BiInTe in Pnma, (101) surface / r²SCAN / surface energy: 0.4 J/m2
HfScSi2 in Amm2, No. 38 / r2SCAN, for its lowest face / surface energy: 1.49 J/m² / work function: 4.13 eV
As3CuSi16Sn12 in P1, No. 1 / r²SCAN / formation energy: 0.1 eV/atom
TlCaCl3 in Cmcm / r2SCAN+U, scaled to measurement / energy of Mn²⁺'s emission from r2SCAN+U: 2.08 eV
K3S3Si in C2/m, No. 12 / r²SCAN / bulk modulus: 25 GPa
double perovskite BiO6SmSr2 / HSE / volume: 15 Å³/atom
NiO3Sn in R-3, No. 148, (10-17) surface plane / r²SCAN / surface energy: 1.2 J/m2
O6PbSrTi2 in Amm2, No. 38, neutral O vacancy (V_O) / r²SCAN / change of the net moment by a vacancy: 0.00 μB
LaPdSn in P-62m / r²SCAN / calculated band gap: 0.0 eV
Ni15Sn4V in P4/mmm, No. 123 / r²SCAN / magnetic moment: 0.0 μB/atom
Al4CaO8Sr in P2_1, No. 4, (20-1) surface plane / r²SCAN / surface energy: 1.5 J/m2
tetragonal InSe2Tl / HSE / formation energy: -0.6 eV/atom